ZrCrN2 (zirconium chromium nitride) (space group P-3m1) by GGA-PBE (remark: not the ground state) → total magnetic moment per atom 0.6 μB/atom
ordered VSe0.5Te1.5 (space group P3m1) by PBE+D3(BJ) → volume 23 Å³ per atom
Ta2Ru2Ni3Si8 (tantalum ruthenium nickel silicide) (space group R3m), +1.5% biaxial strain in the (0001) plane by LDA → calculated bandgap energy 0.0 eV
TaW2CN2 (space group P3m1) by PET-OMat-S (machine-learned potential) → arithmetic mean of the Voigt and Reuss shear moduli 193.4 GPa, Young's modulus (Voigt–Reuss–Hill average) 490.0 GPa, C11 627.6 GPa, C12 208.1 GPa, C13 195.8 GPa, C33 697.9 GPa
CaRu2ZrO6 (calcium ruthenium zirconium oxide) (space group R32) by GGA-PBEsol → N(E) within ~0.2 eV of EF 0.568 states/eV per atom, degree of spin polarisation around EF -39.06 %, maximum local spin moment 0.681 μB
copper monoselenide (space group P63/mmc), started as NiAs type by PET-MAD-S 1.6 (machine-learned potential) (remark: doubtful: it includes the strain energy of another functional's geometry) → ΔEf -0.1 eV/atom; vs experiment: CuSe (α, P63/mmc): formation enthalpy -39.5 kJ/mol (298.15 K, direct synthesis calorimetry)
In2GaAlAs4 (space group Pmm2), +2.4% biaxial strain in the (010) plane by GGA-PBEsol → energy difference ΔE with respect to the unstrained lattice 10.43 meV atom⁻¹, avg. in-plane stress (+ = tension) 2.702 GPa
fluorite-type CoSi2 (space group Fm-3m) by GFN1-xTB (tight binding) (remark: without LO-TO splitting) → maximum zone-center phonon frequency (no LO-TO splitting) 336 1/cm